DFT results

Mg2Fe(CN)6 (P-31m)
functional: r2SCAN meta-GGA
direction-averaged CLTE at 300 K (full QHA with r2SCAN): 9.7 ×10⁻⁶ K⁻¹
magnitude of negative relative to positive mode contributions to the thermal expansion coefficient at 300 K (r2SCAN): 8 %

PbFCl-type LaSeF (P4/nmm)
functional: r2SCAN, fully quasi-harmonic
direction-averaged CLTE at 300 K (full QHA with r2SCAN): 15.5 ×10⁻⁶ K⁻¹

La3Au4Si4 (Immm)
functional: r2SCAN meta-GGA
direction-averaged CLTE at 300 K (full QHA with r2SCAN): 13.1 ×10⁻⁶ K⁻¹
proportion of the positive part of the thermal expansion coefficient α at 300 K cancelled by phonons with Grüneisen parameter γ < 0, from the r2SCAN functional: 0.0 %

SnAs2O7 (C2)
functional: r2SCAN meta-GGA
direction-averaged CLTE at 300 K (full QHA with r2SCAN): 3.2 ×10⁻⁶ K⁻¹
proportion of the positive part of the thermal expansion coefficient α at 300 K cancelled by phonons with Grüneisen parameter γ < 0, from the r2SCAN functional: 19 %

LiTaMoO6 (P-421m)
functional: r2SCAN meta-GGA
direction-averaged CLTE at 300 K (full QHA with r2SCAN): 7.1 ×10⁻⁶ K⁻¹
magnitude of negative relative to positive mode contributions to the thermal expansion coefficient at 300 K (r2SCAN): 3 %